DFT results

SiCl₄ adsorbate on Si(111) with a complete Si–H termination layer (non-dissociative adsorption, θ = 0.87 nm⁻²) was studied in ωB97M-V//r²SCAN+rVV10 (remark: not checked against measurements), where its adsorption energy, defined as E(adsorbate/surface) − E(surface) − E(free adsorbate) equals -0.34 eV.

Within r²SCAN+rVV10, SiH(NMe2)3 adsorbed on amorphous SiO2 with 4.1 OH per nm² (non-dissociative adsorption, θ = 0.69 nm⁻²) (remark: this method missed its lab check; one small patch, and a learned potential made the glass; the surface is metastable, as it has a lower form) is found to have an adsorption energy, defined as E(adsorbate/surface) − E(surface) − E(free adsorbate) of -1.26 eV.

Within RPBE-D3//r²SCAN+rVV10, iPrNH2 adsorbed on hydroxylated α-Al2O3(0001), with 15.3 bridging OH per nm² (non-dissociative adsorption, θ = 0.73 nm⁻²) (remark: not checked against measurements) is found to have an adsorption energy, defined as E(adsorbate/surface) − E(surface) − E(free adsorbate) of -0.66 eV.

hexafluorobutadiene adsorbed on hydroxylated monoclinic HfO2(-111), with 2.3 terminal OH and 2.3 bridging OH per nm² (non-dissociative adsorption, θ = 0.76 nm⁻²) was studied in r²SCAN+rVV10 (remark: not checked against measurements; a bond of the surface opens), where its adsorption energy, defined as E(adsorbate/surface) − E(surface) − E(free adsorbate) equals -1.16 eV.